DFT results

- barium zinc oxide (Ba2ZnO3) [C2/c, No. 15], Au dopant on a Zn site, 1-in-4 replacement: r2SCAN+rVV10 (remark: doubtful: it includes the strain energy of another functional's geometry) substitutional energy 3.8 eV
- hafnium molybdenum silicide (HfMoSi) [P31m, No. 157], Ta dopant on a Mo site, 1-in-9 replacement: DFT (r2SCAN) substitutional energy 0.1 eV
- ZrNb2VN4 [Pmm2], Ti substituting for Nb (site 1 of 2), 1 in 8: r2SCAN+SOC substitutional energy -1.0 eV
- platinum boride (Pt2B) [P6_3/mmc, No. 194], Cd dopant on a Pt site, 1-in-16 replacement: r2SCAN+SOC substitutional energy -0.1 eV
- Cr [Im-3m], Pb substituting for Cr, 1 in 32: DFT (PBEsol) (remark: doubtful: two programs disagree under PBEsol) substitutional energy 3.2 eV
- CuAl2-type Cr2B, Ti dopant on a Cr site, 1-in-16 replacement: DFT (PBEsol) substitutional energy 0.0 eV
- palladium germanide (Pd7Ge) [Fm-3m, No. 225], Ga dopant on a Ge site, 1-in-4 replacement: PET-OMat-S (machine-learned potential) substitutional energy -0.3 eV
- In3GaSe3S, Pb dopant on a Ga site in a sheet, 1-in-4 replacement: hybrid DFT (HSE06) (remark: doubtful: it includes the strain energy of another functional's geometry) substitutional energy 1.6 eV
- Mg-Ga compound MgGa [Cmcm, No. 63], Pb dopant on a Mg site, 1-in-12 replacement: SCAN (remark: doubtful: it includes the strain energy of another functional's geometry) substitutional energy 1.1 eV
- ordered SrMg0.25Zn0.75 [Pmm2, No. 25], Zr dopant on a Sr site (next to 7 Zn), 1-in-16 replacement: DFT (PBEsol) substitutional energy 1.2 eV
- Ru2B3 [P63/mmc], Hf substituting for Ru, 1 in 16: DFT (LDA) (remark: doubtful: it includes the strain energy of another functional's geometry) substitutional energy 0.8 eV
- Ag2ZnCl4 [I-4], Ga substituting for Zn, 1 in 5: hybrid DFT (HSE06) (remark: doubtful: it includes the strain energy of another functional's geometry) substitutional energy 1.7 eV
- KNa4I5 [Immm], Cs substituting for K, 1 in 5: r2SCAN+SOC (remark: doubtful: it includes the strain energy of another functional's geometry) substitutional energy 0.3 eV
- calcium vanadium oxide (Ca3V2O8) [C2/m, No. 12], Te dopant on a Ca site (site 2 of 2), 1-in-12 replacement: DFT (PBEsol) substitutional energy 7.3 eV
- MoFeRh14 [P4/mmm], Ag substituting for Rh (site 2 of 5), 1 in 28: DFT (PBEsol) substitutional energy 0.4 eV
- hafnium tungsten titanium silicide (HfW2TiSi4) [Pm, No. 6], Sb dopant on a Si site (site 1 of 4), 1-in-16 replacement: DFT (LDA) (remark: doubtful: it includes the strain energy of another functional's geometry) substitutional energy 2.6 eV